DFT results

[PBEsol] Ta3CN2 (P-62m): density of states within about 0.2 eV of the Fermi energy = 0.450 states/eV per atom, direction-averaged Drude plasma frequency = 4.152 eV, free-carrier plasma energy in the ab plane = 4.637 eV, bare c-axis plasma frequency ωp,c = 2.952 eV, ρ0λ averaged over transport directions = 11.91 10⁻¹⁶ Ω m², ρλ perpendicular to the c-axis = 9.680 10⁻¹⁶ Ω m²
[PET-OMAD-S (machine-learned potential)] K2HgGeSe4 (I-42m): single-crystal elastic constant C44 = 6.55 GPa, ν (Hill average) = 0.289, isotropic aggregate VP = 2.657 km s⁻¹, polycrystalline transverse sound velocity = 1.448 km s⁻¹, θD from the mean sound velocity = 160.6 K
[LDA] Ti4N3 (I4/mmm): density of states within about 0.2 eV of the Fermi energy = 0.556 states/eV per atom
[MACE-MPA-0 (machine-learned potential)] Ba2TlAlO5 (Imma): min. optical phonon freq. at Γ (imag. as negative) = -68.73 cm-1
[PBEsol] MgCd2Sn (P4/mmm): ρλ perpendicular to the c-axis = 9.376 10⁻¹⁶ Ω m², ρλ figure of merit for c-axis transport = 7.399 10⁻¹⁶ Ω m², ν (Hill average) = 0.389, isotropic aggregate VP = 3.208 km s⁻¹, polycrystalline transverse sound velocity = 1.366 km s⁻¹, θD from the mean sound velocity = 163.8 K
[HSE06] ordered Al0.5Ga1.5S3 (P1): calculated lowest direct bandgap = 3.091 eV
[rVV10] ScBiO2I2 (P4mm): volume per atom = 23 Å³/atom
[LDA] ScRuRhGa (F-43m): single-crystal elastic constant C44 = 84.70 GPa, ν (Hill average) = 0.320, isotropic aggregate VP = 5.769 km s⁻¹, polycrystalline transverse sound velocity = 2.969 km s⁻¹, θD from the mean sound velocity = 409.3 K
[PBEsol] MgGe4Se5 (C2/m) (remark: doubtful): effective mass of electrons = 0.18 m₀
[r2SCAN+D3(BJ)] PtZr2S3Te3 (Cm): volume per atom = 25 Å³/atom
[r2SCAN-L] TiAuAl (I4mm): volume per atom = 16 Å³/atom
[PBE0-1/3] Li2YScS4 (P2/m): calculated Eg = 4.0 eV